{"formula": "hexagonal PrTbH2Cl4", "sg": "P-6m2", "xc": "r2SCAN+rVV10", "distance between the nearest praseodymium and hydrogen atoms [Å]": 2.22, "distance between the nearest terbium and hydrogen atoms [Å]": 2.22, "distance between the nearest terbium and chlorine atoms [Å]": 2.81, "distance between the nearest praseodymium and chlorine atoms [Å]": 2.88}
{"formula": "orthorhombic KNbTeO6", "sg": "Ima2", "xc": "r²SCAN", "distance between the nearest niobium and oxygen atoms [Å]": 1.82, "distance between the nearest tellurium and oxygen atoms [Å]": 1.90, "distance between the nearest potassium and oxygen atoms [Å]": 2.83}
{"formula": "tetragonal TaCu2Au3", "sg": "P4/mmm", "xc": "r²SCAN", "distance between the nearest copper and gold atoms [Å]": 2.67, "distance between the nearest tantalum and gold atoms [Å]": 2.87}
{"formula": "hexagonal Rb2HfGe3O9", "sg": "P63/m", "xc": "r²SCAN", "distance between the nearest germanium and oxygen atoms [Å]": 1.72, "distance between the nearest hafnium and oxygen atoms [Å]": 2.07, "distance between the nearest rubidium and oxygen atoms [Å]": 2.94}
{"formula": "rhombohedral V3Ru2Ga2", "sg": "R-3m", "xc": "r²SCAN", "distance between the nearest vanadium and ruthenium atoms [Å]": 2.44, "distance between the nearest ruthenium and gallium atoms [Å]": 2.59}
{"formula": "SrCu6Si4", "sg": "P-6m2", "xc": "r²SCAN", "distance between the nearest copper and silicon atoms [Å]": 2.40, "distance between the nearest strontium and silicon atoms [Å]": 3.11}
{"formula": "rhombohedral RhPd6Pt12", "sg": "R-3", "xc": "r²SCAN", "dNN(Pt–Pt) [Å]": 2.75, "distance between the nearest palladium and platinum atoms [Å]": 2.76, "distance between the nearest rhodium and platinum atoms [Å]": 2.76}
{"formula": "triclinic HgGa2Te3S", "sg": "P1", "xc": "r2SCAN+rVV10", "distance between the nearest gallium and sulfur atoms [Å]": 2.30, "distance between the nearest gallium and tellurium atoms [Å]": 2.62, "distance between the nearest mercury and sulfur atoms [Å]": 2.65}